Calculated properties

compound, space group, case, functional, remark, result
RuPt2Au, R-3m, "(11-20) surface, 8.3 Å film", DFT (r2SCAN), -, surface energy 2.01 J/m²
CoCuF6, R-3, "cobalt-site iron (Fe_Co), 1 in 4", DFT (r2SCAN), doubtful: the reference from which the result counts may be unsound, substitution energy -2.79 eV
ordered HfAs0.5P0.5(10-10) surface, R-3m, 4.3 Å film, DFT-PBEsol, -, density of states within about 0.2 eV of the Fermi level 0.577 states/eV per atom
Co5Pt2(001) surface, C2/m, 11.4 Å film, DFT (r2SCAN), -, surface energy 2.03 J/m²
AgCd2AlS4, I-42m, -, hybrid DFT (HSE06), -, volume 23.4 Å³ per atom
MnCoPt2Ni2, P2/m, "(001) surface, 12.7 Å film", hybrid DFT (HSE06), -, density of states within about 0.2 eV of the Fermi level 0.221 states/eV per atom; spin polarisation near the Fermi level -15.71 %; largest spin moment on one atom 4.006 μB
Cr2RhN, P-6m2, "neutral nitrogen vacancy (V_N), 36-atom cell, from the pure elements", DFT (LDA), doubtful: it includes the strain energy of another functional's geometry, formation energy 3.54 eV
ordered Mg0.5Hg0.5Se, P1, "neutral selenium vacancy (V_Se) (site 2 of 4), 32-atom cell, from the pure elements", hybrid DFT (HSE06), -, formation energy 1.72 eV
MgSeO4, I-4, "oxygen-site nitrogen (N_O), 1 in 16", TPSS, doubtful, calculated widest gap near the Fermi level 2.333 eV
Ta2VO6, C2/m, "oxygen-site fluorine (F_O) (next to 1 Ta), 1 in 24", hybrid DFT (HSE06), -, calculated widest gap near the Fermi level 1.301 eV; calculated gap between filled and empty levels 1.301 eV; net spin moment of the cell 13 μB; largest spin moment on one atom 2.450 μB
TaMo4S10, Cm, "atomically thin sheet, 1 layer", rVV10, -, cleavage energy 0.49 J/m²
IrCoGe2(110) surface, Fm-3m, 6.3 Å film, DFT-PBEsol, -, surface energy 0.83 J/m²